Task: estimate the r²SCAN result for NaPa(AsO4)2 (I-4m2).
Answer: formation enthalpy -2.2 eV per atom

Q: What does r²SCAN+rVV10 give for Nb2SeI5 (Cc)?
A: The formation enthalpy is -0.7 eV per atom.

Q: What does r²SCAN+rVV10 give for K3Ca2Y3Se8 (Pm, No. 6)?
A: The formation enthalpy is -2.1 eV per atom.

Q: What does r²SCAN give for NaGaSi2O6 (P-4, No. 81)?
A: The formation enthalpy is -2.6 eV per atom.

Task: estimate the r²SCAN+U result for Na2FeTeO6 (C2).
Answer: formation enthalpy -1.6 eV per atom

Task: estimate the r²SCAN+rVV10 result for CsAgP2S6 (C2, No. 5).
Answer: formation enthalpy -0.5 eV per atom

Task: estimate the r²SCAN result for Fe2OCl4 (P2_1/m, No. 11).
Answer: formation enthalpy -1.2 eV per atom

Task: estimate the r²SCAN result for V4O7(OH) (Pm).
Answer: formation enthalpy -2.5 eV per atom

Q: What does r²SCAN+D4 give for SiPNCl6 (P1, No. 1)?
A: The formation enthalpy is -1.1 eV per atom.

Q: What does PBEsol give for Y2ZnGe2 (P4/mbm, No. 127)?
A: The formation enthalpy is -0.8 eV per atom.

Task: estimate the PBEsol result for K2Ba2W3O12 (P1, No. 1).
Answer: formation enthalpy -2.5 eV per atom

Task: estimate the r²SCAN+rVV10 result for FeHfTe (P-3m1, No. 164).
Answer: formation enthalpy -0.4 eV per atom